Calculated properties

formula & space group & theory & shear modulus G [GPa] & Young modulus [GPa] \\
\hline
Mo2Si2O7 & No. 14 & r2SCAN+U & 77 & 199 \\